Calculated properties

crystal; symmetry; system; theory; remark; result
a-InGaZnO4 (cooling rate 3 K/ps); -; "O atom (bonded to 2 Ga and 1 Zn; 2.69 Å from the defect) at interstitial H (charge -1; as a hydroxyl; nearest metals Ga at 2.4 Å, Zn at 2.5 Å, Zn at 2.6 Å, In at 2.7 Å and In at 2.8 Å)"; HSE06 on r2SCAN geometries; "such values missed their lab check; a learned potential made the glass; metals trap two of the electrons, and in HSE06 such forms are almost never as stable as charge +1; includes a lasting rearrangement of the glass"; quadrupole coupling C_Q of ¹⁷O 5.57 MHz
isolated slab with 6 metal-atom layers built from bulk ferroelectric Pca21 HfO2 in the (010) orientation; -; without surface passivation, polar axis along [001]; one-shot HSE06 on r2SCAN+rVV10 orbitals and geometries; "not checked against measurements; the k-mesh can miss a band edge"; "ionisation energy (mean of both faces) 8.18 eV; electron affinity (mean of both faces) 2.68 eV; computed band gap (counting any surface states) 5.51 eV"
gaseous nBuOH; -; name: 1-butanol; B2GP-PLYP-D3(BJ)//ωB97X-D3(BJ); -; vertical ionization energy 10.59 eV
pristine p(2×2)-reconstructed Si(100) with buckled dimers; -; "surface Si atom (bonded to 3 Si, and to O of the adsorbate; 0.4 Å below the adsorbate-free surface's top heavy atom) beside intact adsorbed Cr(CO)6, adsorbate coverage of 0.85 per nm²"; r2SCAN+rVV10; -; "shortest bond length Si-Si 2.35 Å; longest bond length Si-Si 2.40 Å; bond length Si-O (to the adsorbate) 1.95 Å"
surface reaction SiO(ads) → O(ads) + Si(ads) on Al/Sc-terminated Al3Sc(111); -; -; harmonic transition-state theory on rev-vdW-DF2; this method missed its lab check on barriers; "log10 of the forward rate constant in s⁻¹ (200 °C) 11.2; log10 of the forward rate constant in s⁻¹ (300 °C) 11.4; log10 of the forward rate constant in s⁻¹ (400 °C) 11.6; log10 of the backward rate constant in s⁻¹ (300 °C, per site at unit coverages) 0.9; log10 of the reaction probability per collision from the gas (300 °C) 0.0"
Os; P63/mmc; oxygen interstitial at the I2 intrinsic stacking fault on the (0001) plane; PBEsol on r2SCAN geometries; not checked against measurements; segregation energy (on the lowest site in the fault, negative if bound) -1.565 eV
gas-phase ligand-exchange reaction TiF4 + AlH3 → TiHF3 + AlH2F; -; -; transition-state theory with Eckart tunneling on CCSD(T)//ωB97X-D3(BJ); "not checked against measurements; in ωB97M-V at 300 °C it's limited by collisions, so only an upper bound; overstated, as the saddle lies below the reactants; its basis overbinds saddles with such heavy atoms, so the barrier is probably too low"; "log10 of the rate constant in cm³ molecule⁻¹ s⁻¹ (100 °C, high-pressure limit) -9.4; log10 of the rate constant in cm³ molecule⁻¹ s⁻¹ (200 °C, high-pressure limit) -9.3; log10 of the rate constant in cm³ molecule⁻¹ s⁻¹ (300 °C, high-pressure limit) -9.3; log10 of the rate constant in cm³ molecule⁻¹ s⁻¹ (400 °C, high-pressure limit) -9.3"
zinc-blende AlAs; F-43m; vanadium (V, which isn't a vacancy) on Al's site; r2SCAN with HSE06 band edges; this method missed its lab check; "highest stable charge 1 e; lowest stable charge -1 e"
amorphous MoO3 with 4.1 × 10¹⁴ OH/cm² (model of Mo native oxide); -; "reaction C6H6N* + H2O → aniline + OH* at a full inhibitor layer of aniline (bound by aniline + OH* → C6H6N* + H2O; 2.7 per nm²), lateral cell area: 1.46 nm²"; rev-vdW-DF2//r2SCAN+rVV10; "r2SCAN+rVV10 missed its lab check on layers' densities and losses; one patch of a glass that a learned potential made"; reaction energy (from the separated reactants to the separated products) 0.16 eV
nitrogen substituting for oxygen in amorphous indium gallium oxide with In:Ga = 1:1; -; on the O site with neighbors Ga (1.89 Å), Ga (1.92 Å), In (2.16 Å) and Ga (2.20 Å) in the pristine host; HISS; "a learned potential made the glass; not checked against measurements, and a related check on crystals missed; a single hole may be bound too weakly; one site in one model; includes a lasting rearrangement of the glass"; effective correlation energy U -0.12 eV
a-Si:H with C_H = 10 at.% (simulation cell: H12Si108); -; reaction Si-Si + H2 → Si-H + H-Si of one molecule with one Si-Si bond, one typical site, d(Si–Si) = 2.44 Å, attacked Si bound to 4 Si, leaving Si to 4 Si, ∠(attacked–leaving–neighbor) = 99°, 107°, 132°; r2SCAN+rVV10; "a learned potential made the glass; some cells of the glass have a lower form"; "zero-point correction to the energy of the molecule beside the bond before it reacts (relative to the free gas and the empty glass) 0.08 eV; zero-point correction to the reaction energy (from the free gas and the empty glass) 0.14 eV"
Al-site Cu at the coincidence interface of NiAl(110) on O-terminated α-quartz SiO2(0001); -; 1 solute per 1.74 nm², 15:8 surface unit cell match, twist angle 30°, SiO2 strain 2.9% and 0.8%; GGA-PBEsol; "not checked against measurements; an idealized interface, with no sites tried inside the SiO2; the partner has distorted"; segregation energy from a substitutional site in bulk NiAl (negative if bound) (most stable site) -0.11 eV
dissociative electron ionisation of an isolated IrO2I2 molecule into IrOI2⁺, atomic oxygen and 2 outgoing electrons; -; -; CCSD(T)//ωB97X-D3(BJ); "not checked against measurements; some of this molecule's thresholds have a large triples correction; a ground state's spin is unsure"; thermochemical threshold energy at 0 K 12.12 eV
electron-induced cleavage of a free ZrCl4(C2H4) molecule into neutral ZrCl4, the C2H4⁺ fragment ion and 2 outgoing electrons; -; -; ωB97M-V//ωB97X-D3(BJ); not checked against measurements; thermochemical threshold energy at 0 K 10.45 eV
amorphous Si3N4 with 4.3 NH2 and 4.3 NH per nm²; -; "reaction N-H* + Ti(NMe2)4 → N-Ti(NMe2)3* + HNMe2 (Ti(NMe2)4 = tetrakis(dimethylamido)titanium) at a full inhibitor layer of acetic acid (bound by AcOH + NH2* → C2H3O2* + NH3; 4.3 per nm²), 1.16 nm² cell, gas at 10 Pa"; transition-state theory on r2SCAN+rVV10; "not checked against measurements; its edge-sharing tetrahedra may be unusually reactive; one patch of a glass that a learned potential made; the slab has a lower form; with estimated vibrations"; "Arrhenius activation energy of the reaction from the adsorbed state (250 °C) 1.39 eV; log10 of the prefactor of the reaction from the adsorbed state in s⁻¹ (250 °C) 10.2; log10 of the rate constant of the reaction from the adsorbed state in s⁻¹ (250 °C) -3.2; log10 of the reverse rate constant in s⁻¹ (250 °C) 12.2; log10 of the reaction probability per collision (250 °C) -14.7"
the aqueous cleavage of the Si-N bond of Si(NH2)2F-NHSiH3 (a cluster model of silicon nitride) by H3PO4; -; 2 further explicit waters, etchant at 1 mol/L, associative path; ωB97M-V/SMD//B3LYP-D4; this method missed its lab check; electronic energy of the product complex relative to the separated reactants -166.0 kJ/mol
AlN(10-10) (clean surface); -; "O atom (bonded to H and O; donating an H bond to N) of intact adsorbed H2O2, adsorbate coverage of 1.08 per nm²"; r2SCAN+rVV10; at best metastable, as a reacted form is lower; "bond length O-H 1.08 Å; bond length O-O 1.47 Å; hydrogen-bond length from H to its acceptor (donated to N) 1.51 Å; height above the adsorbate-free surface's top heavy atom 2.2 Å"
substitutional Cl at a site 4.5 Å below the Ti(0001) surface; -; chlorine relaxes away from the ideal site; RPBE on rescaled rev-vdW-DF2 geometries; "the same calculation in rev-vdW-DF2 missed its lab check on pure metals; magnetic, but relaxed without spin; a whole plane shifted sideways, so it may depend on the slab's size"; substitution energy (Cl taken from gaseous HCl minus ½ H2, Ti returned to solid Ti) 1.57 eV
O-substituted TiN(100) (1.4 N per nm² replaced, starting from the bare surface); -; reaction N(surface) + 1/2 O2(g) → O(surface) + 1/2 N2(g), lateral cell area of 0.71 nm²; r2SCAN+rVV10; not checked against measurements; mean reaction energy (from zero up to this coverage) -2.08 eV
gas-phase reaction Co(Me-amd)2 + H2O → Co(OH)(Me-amd) + HMe-amd; -; Me-amd: N,N'-dimethylacetamidinato; ωB97M-V//PBE0-D3(BJ); "not checked against measurements; a ground state's spin is unsure"; "reaction enthalpy at 298 K 55.3 kJ/mol; Gibbs energy of reaction at 298 K and 1 bar 43 kJ/mol; Gibbs energy of reaction at 500 K and 1 bar 33 kJ/mol; Gibbs energy of reaction at 700 K and 1 bar 22 kJ/mol"
N dangling bond (backed by two Si) with O in place of the N near the interface of nitrided SiO2 on Si0.75Ge0.25(110) strained to Si; -; 0.2 angstroms inside the Si0.75Ge0.25 from interface 2; r²SCAN; "one site in one model; the defect moves or rebonds away from this site; not checked against measurements"; passivation reaction energy (negative if exothermic) exchanging atoms with O2 molecules and N2 molecules (Fermi level at mid-gap of Si0.75Ge0.25) -3.55 eV
zinc-blende GaAs; F-43m; vacancy of Ga next to interstitial H, charge 0, spin 1, about Cs symmetry, nucleus: Ga with 4 As at 2.45 to 2.47 Å, 2.45 Å from the atom with the most spin, mean of 2 alike; PBEsol on HSE06 geometries; "the ground state is unsure; not a gapped ground state in this method"; net spin on the atom (in its Voronoi cell) 0.022 electrons
gaseous IrCp(CO)(N2)⁺; -; doublet, cation of: carbonyl(cyclopentadienyl)(dinitrogen)iridium; ωB97X-D3(BJ); -; "shortest Ir-C distance (center to ligand) 1.927 Å; longest Ir-C distance (center to ligand) 2.237 Å; Ir-N distance (center to ligand) 2.039 Å; C-Ir-Cp angle 131 degrees; C-Ir-N angle 95 degrees; Cp-Ir-N angle 133 degrees"
non-crystalline In-Ga oxide of metal composition In:Ga = 3:1; -; O atom (bonded to 4 In at 2.10 to 2.31 Å) (the higher in coupling of 2 such), defect-free, melt-quenched sample 4; HSE06 on r2SCAN geometries; "such values missed their lab check; a learned potential made the glass"; quadrupole coupling C_Q of ¹⁷O -2.07 MHz
amorphous In-Ga-Zn oxide (In:Ga:Zn = 3:1:2); -; O atom (bonded to 3 In and 1 Zn at 2.14 to 2.21 Å), defect-free, quenched sample 4; HSE06 on r2SCAN geometries; "such values missed their lab check; a learned potential made the glass"; quadrupole coupling C_Q of ¹⁷O -2.92 MHz
ferroelectric LiTaO3; R3c; substitutional Zn impurity at the Li site; r2SCAN with HSE06 band edges; "a further charge may be stable; this method missed its lab check"; "highest stable charge 1 e; lowest stable charge 0.00 e"
4H-SiC; -; substitutional Ti impurity at the Si site paired with a substitutional S impurity at the C site, 4H, q = 0, point group C3v; r²SCAN; -; "mean distance from S to 3 Si neighbours (for the defect's S) 2.163 Å; net spin moment 2 μB"
single Mo adatom at an A step (with a square microfacet) of Ir(111); -; -; r2SCAN+rVV10; -; "distance to the nearest Ir atom (at the step's foot) 2.46 Å; Bader charge (at the step's foot) 0.97 e; magnitude of its Hirshfeld spin moment (at the step's foot) 0.00 μB"
aqueous Si–N bond cleavage by HF2⁻ at a SiH-NH corner site of the Si4(NH)6 cage model of silicon nitride (other corners H-terminated); -; explicit solvation by 3 further H2O, 1 mol dm⁻³ etchant, by an associative mechanism; ωB97M-V/C-PCM//B3LYP-D4; "this method missed its lab check; in ωB97M-V/SMD it lies below a neighboring minimum, so is no barrier from that side"; Gibbs energy of the second transition state relative to the separated reactants (Si-N breaks, 25 °C) -25.0 kJ/mol
vacuum-separated ZrO2 (111) slab containing 5 cation layers and constructed from the monoclinic structure (space group P21/c); -; after adsorption of 1 HCl per 49 Å² on each of the two surfaces; r2SCAN+rVV10; "the same calculation in HSE06 missed its lab check; sensitive to the arrangement of H; the k-mesh can miss a band edge"; ionisation energy (from the bulk band edge, mean of both faces) 8.07 eV
subsurface H_i in Ru(10-10); -; 1.4 hydrogen atoms per nm², in the most stable of the sites lying 2.15 to 4.3 Å under the surface; rev-vdW-DF2; -; "height of H above the clean surface's top atoms -3.82 Å; distance from H to the nearest Ru 1.92 Å; Bader charge of H -0.17 e"
reactant complex of the gas-phase ligand exchange MoO2(acac)2 + AlH3 → MoH(O)2(acac) + AlH2(acac); -; "singlet; acac: acetylacetonate"; PW6B95-D3(BJ)//ωB97X-D3(BJ) (ωB97X-V for some structures); not checked against measurements; enthalpy at 298 K relative to the separated reactants -119.2 kJ/mol